DFT results

An O atom (bonded to 2 Ga and 1 Zn at 1.82 to 2.00 Å) in amorphous InGaZnO4 (cooled at 3 K/ps) (defect-free, quenched sample 7) was studied in HSE06 on r²SCAN geometries (remark: such values missed their lab check; a learned potential made the glass), where its quadrupole coupling C_Q of ¹⁷O equals 4.77 MHz.
a single Mo adatom on Cu(100) with In in a quarter of its top layer was studied in RPBE (remark: not checked against measurements; the adatom is metastable, as it's lower once it enters or rearranges the surface; the adatom is partly embedded, or the surface buckles under it; functionals disagree on its spin; the added element's arrangement is assumed), where its hopping diffusion barrier in the easiest direction equals 0.340 eV and its barrier for exchange with a surface atom equals 0.168 eV.